DFT results

compound  symmetry  case  functional  result
orthorhombic Cu$_{5}$Pd$_{3}$  Cmmm  ε_[001] = +0.8%, uniaxial  r2SCAN meta-GGA  longest distance from Pd to its first shell of neighbours 2.777 Å; mean transverse strain -0.344 %
IrPdO4  Cmmm  +0.75% biaxial strain in the (001) plane  r2SCAN meta-GGA  longest distance from Pd to its first shell of neighbours 2.040 Å; strain normal to the (001) plane -0.551 %
monoclinic SnPd$_{5}$  C2/m  (010) plane strained biaxially by +3%  r2SCAN meta-GGA  longest distance from Pd to its first shell of neighbours 2.897 Å; strain normal to the (010) plane -4.382 %
orthorhombic Ag$_{5}$Pd  Cmmm  (100) plane strained biaxially by +2.4%  r2SCAN meta-GGA  longest distance from Pd to its first shell of neighbours 2.916 Å; strain normal to the (100) plane -3.432 %
monoclinic PdSeO$_{3}$  P2$_{1}$/m  (001) plane strained biaxially by -1.6%  r2SCAN+rVV10  longest distance from Pd to its first shell of neighbours 2.021 Å
PdGeS4  P2/m  at 2 GPa  r2SCAN+rVV10  longest distance from Pd to its first shell of neighbours 2.377 Å; change in volume -5.058 %
orthorhombic Pd$_{8}$CuCo  Cmmm  at a pressure of 9 GPa  r2SCAN meta-GGA  longest distance from Pd to its first shell of neighbours 2.749 Å; change in volume -4.324 %
orthorhombic PdY  Cmcm  ε_[010] = +2.4%, uniaxial  r2SCAN meta-GGA  longest distance from Pd to its first shell of neighbours 3.021 Å; mean transverse strain -0.842 %